| crystal | space group | method | energy of formation [eV/atom] |
|---|---|---|---|
| CuPtSb | F-43m | GGA-PBEsol | -0.19 |